DFT results

Compound & Case & Theory & Remark & Harmonic vibrational frequency [1/cm] \\
\hline
α-cristobalite SiO2(101) with 4.9 NH2 per nm² & gain peak (mostly the bend of NH bonded to two Si) in the infrared difference spectrum (after less before, reacting groups only, field normal to the surface, 20 cm-1 line width) of the step N-H* + SiMe3(NMe2) → N-SiMe3* + HNMe2, 1.6 nm² cell & r²SCAN+rVV10 & such values missed their lab check in r2SCAN+rVV10; one of several forms of this termination; the product may have lower forms & 1219 \\